Task: estimate the phonons alone in PBEsol, at 300 K result for tetragonal Pd<sub>5</sub>ZnSe (space group P4/mmm).
Answer: electronic mean free path ℓ at room temperature 14.7 nm

Q: What does r2SCAN meta-GGA give for WC-type MoP?
A: The phonon-limited resistivity at room temperature along the most conductive direction (r2SCAN) is 9.09 uOhm cm.

Task: estimate the HSE06 hybrid DFT result for Cs2Pb2O3 (space group I213).
Answer: calculated lowest direct bandgap 2.51 eV

Q: What does r2SCAN meta-GGA give for orthorhombic TlSnSeCl (space group Pmmn)?
A: The m<sub>h</sub>* along the heaviest direction is 6.75 m₀, the splitting between the top two valence bands at the VBM is 0.82 eV, the minimum CB to CB+1 separation ΔE<sub>min</sub> around the CBM is 0.33 eV, the minimum energy spacing between the highest and second-highest valence bands near the band edge is 0.54 eV and the average in-plane hole effective mass (r2SCAN) is 0.15 m₀.

Task: estimate the r²SCAN+rVV10 result for orthorhombic Ra<sub>2</sub>ZrSe<sub>4</sub> (space group Pnma).
Answer: density 5.94 g cm⁻³, formation energy with respect to competing phases 76 meV per atom and cohesive energy 4.82 eV atom⁻¹

Task: estimate the r2SCAN meta-GGA result for rhombohedral SrAl<sub>6</sub>Si<sub>4</sub> (space group R-3c).
Answer: formation energy 0.12 eV atom⁻¹

Task: estimate the r²SCAN+rVV10 result for monoclinic Cs<sub>2</sub>KSc<sub>3</sub>Zr<sub>2</sub>S<sub>10</sub> (space group Cm).
Answer: density 3.22 g cm⁻³, formation energy with respect to competing phases 8 meV per atom and cohesive energy 5.21 eV atom⁻¹

Q: What does Boltzmann equation in PET-MAD, on a structure that the potential relaxed and DFT didn't give for orthorhombic K<sub>2</sub>Na<sub>3</sub>TlO<sub>4</sub> (space group Pmc2<sub>1</sub>) (temperature: 300)?
A: The isotropic average of the lattice thermal conductivity κ<sub>l</sub> at room temperature from MLP-based BTE calculations is 1.04 W m-1 K-1, the κ<sub>L</sub> along the highest-κ<sub>L</sub> direction (BTE, MLIP, 300 K) is 1.25 W m-1 K-1, the LTC in the most thermally resistive direction at room temperature from the phonon Boltzmann equation with MLIP force constants is 0.75 W m-1 K-1, the MLIP-based Boltzmann-transport lattice thermal conductivity anisotropy (highest/lowest direction) at room temperature is 1.65, the average isotopically pure lattice thermal conductivity at room temperature (BTE, machine-learning potential) is 1.04 W m-1 K-1 and the mean frequency-normalised phonon linewidth at room temperature from MLIP-based Boltzmann transport is 4.9 %.

Task: estimate the r²SCAN+rVV10 result for hexagonal Y<sub>2</sub>SiCl<sub>2</sub> (space group P6<sub>3</sub>mc).
Answer: density 3.52 g cm⁻³, formation energy with respect to competing phases -16 meV per atom and cohesive energy 5.09 eV atom⁻¹

Task: estimate the r²SCAN+rVV10 result for monoclinic RhVO<sub>4</sub> (space group Cc) (non-spin-polarized).
Answer: V/N 10.2 A^3/atom

Task: estimate the r²SCAN with spin-orbit coupling result for trigonal SrPb<sub>2</sub>Bi<sub>2</sub> (space group P-3m1).
Answer: E<sub>inv</sub> (r2SCAN, negative for inverted bands) -0.82 eV

Q: What does r²SCAN+rVV10 give for orthorhombic Rb<sub>2</sub>Ge<sub>2</sub>Se<sub>5</sub> (space group Cmcm)?
A: The calculated Kane parameter E<sub>p</sub> for the transition across the lowest direct bandgap is 0.00 eV.